First-principles data

When gaseous GeBrI3⁻ (doublet, anion of: bromotriiodogermane) is calculated with ωB97X-D3(BJ), the lowest integrated spin density on a single I atom (Hirshfeld partitioning) is 0.23 and the highest iodine atomic spin population (Hirshfeld) is 0.25.

We ran ωB97X-D3(BJ) on gaseous SiBrI3⁺ (doublet, rearranged, cation of: bromotriiodosilane) and found that its lowest integrated spin density on a single I atom (Hirshfeld partitioning) is -0.01 and its highest iodine atomic spin population (Hirshfeld) is 0.50.